DFT results

[harmonic transition-state theory on r²SCAN+rVV10//rev-vdW-DF2] breakdown of CH3N(CH2)CHO already adsorbed on copper (111) into CH3NCHO* and CH2* (remark: the same calculation in rev-vdW-DF2 missed its lab check on barriers): log10 of the forward rate constant in s⁻¹ (200 °C) = 2.3, log10 of the forward rate constant in s⁻¹ (300 °C) = 4.2, log10 of the forward rate constant in s⁻¹ (400 °C) = 5.5, log10 of the backward rate constant in s⁻¹ (300 °C, per site at unit coverages) = 3.8